SrTiO₃–SrZrO₃ perovskite superlattice with (001) orientation, 1:3 cation layers per repeat, no external stress by LDA (remark: not checked against measurements) -> energy of formation from the perovskites, 0.25 SrTiO₃ + 0.75 SrZrO₃ 59.0 meV per formula unit